formula; symmetry; case; functional; remark; result
tetragonal AlIr2ZrY; No. 119; -2.4% uniaxial strain along [001]; DFT (PBEsol); -; "electronic DOS in a window of about ±0.2 eV centered on the Fermi energy 0.780 states/eV per atom; longitudinal stress in uniaxial tension (+) or compression (−) -3.479 GPa"
tetragonal GaCuV2; No. 123; -; HISS; -; "electronic DOS in a window of about ±0.2 eV centered on the Fermi energy 0.571 states/eV per atom; Fermi velocity averaged over the Fermi surface 4.608 10⁵ m/s; Hill-averaged shear modulus GH 63.98 GPa; polycrystalline Young's modulus (Hill) 171.7 GPa; elastic tensor component C11 201.6 GPa; elastic tensor component C12 172.9 GPa"
SrCuIn2Ge; I4mm; on the lattice of SrAuIn2Ge; DFT-LDA; -; electronic DOS in a window of about ±0.2 eV centered on the Fermi energy 0.240 states/eV per atom
Nb2C; P-3m1; -; MS-B86bl; -; "electronic DOS in a window of about ±0.2 eV centered on the Fermi energy 0.405 states/eV per atom; Fermi velocity averaged over the Fermi surface 3.080 10⁵ m/s"
monoclinic ordered Zr0.5Ti0.5Te2; No. 10; +3.6% shear strain between [010] and [100]; rev-vdW-DF2; doubtful; electronic DOS in a window of about ±0.2 eV centered on the Fermi energy 0.373 states/eV per atom
ZnPd2In; Fm-3m; -; LAK; -; "electronic DOS in a window of about ±0.2 eV centered on the Fermi energy 0.361 states/eV per atom; Fermi velocity averaged over the Fermi surface 10.15 10⁵ m/s"
trigonal Zn2Au2YSr; No. 164; -; WC; -; electronic DOS in a window of about ±0.2 eV centered on the Fermi energy 0.650 states/eV per atom
cubic CoIrZrMg; No. 216; -; TPSS; -; "electronic DOS in a window of about ±0.2 eV centered on the Fermi energy 0.329 states/eV per atom; Fermi velocity averaged over the Fermi surface 3.384 10⁵ m/s"
rhombohedral niobium disulfide; No. 166; at 0.5 GPa; r2SCAN+rVV10; -; "electronic DOS in a window of about ±0.2 eV centered on the Fermi energy 0.611 states/eV per atom; Fermi velocity averaged over the Fermi surface 4.409 10⁵ m/s"
tetragonal AgLa3; No. 123; on the lattice of La3Cu; DFT (PBEsol); -; "electronic DOS in a window of about ±0.2 eV centered on the Fermi energy 1.120 states/eV per atom; Fermi velocity averaged over the Fermi surface 3.596 10⁵ m/s; orientationally averaged unscreened plasma frequency 4.978 eV; in-plane Drude plasma frequency 5.217 eV; intraband plasma energy for polarisation parallel to the c axis 4.461 eV; directionally averaged resistivity–mean free path product 9.808 10⁻¹⁶ Ω m²"
trigonal WTiS2Se2; No. 164; at 6 GPa; r2SCAN+D3(BJ); -; electronic DOS in a window of about ±0.2 eV centered on the Fermi energy 0.312 states/eV per atom
monoclinic Ni5Ta; No. 12; -; DFT (PBEsol); -; "electronic DOS in a window of about ±0.2 eV centered on the Fermi energy 0.802 states/eV per atom; Hill-averaged shear modulus GH 96.08 GPa; polycrystalline Young's modulus (Hill) 254.2 GPa; Poisson's ratio (Hill) 0.323; vL (polycrystal) 5.645 km s⁻¹; polycrystalline transverse sound velocity 2.888 km s⁻¹"
tetragonal Sn3IrLa; No. 107; -; N12; -; electronic DOS in a window of about ±0.2 eV centered on the Fermi energy 0.392 states/eV per atom
rhombohedral Sc2GeTe; No. 160; -; DFT (PBEsol); -; "electronic DOS in a window of about ±0.2 eV centered on the Fermi energy 0.299 states/eV per atom; Fermi velocity averaged over the Fermi surface 4.106 10⁵ m/s; Hill-averaged shear modulus GH 35.46 GPa; polycrystalline Young's modulus (Hill) 91.54 GPa; orientationally averaged unscreened plasma frequency 2.542 eV; in-plane Drude plasma frequency 2.320 eV"
tetragonal V2WTiGe2; No. 99; -; DFT (PBEsol); -; electronic DOS in a window of about ±0.2 eV centered on the Fermi energy 0.586 states/eV per atom
hexagonal tungsten monosulfide; No. 187; -; HSE06 hybrid DFT; -; "electronic DOS in a window of about ±0.2 eV centered on the Fermi energy 0.673 states/eV per atom; Fermi velocity averaged over the Fermi surface 7.142 10⁵ m/s"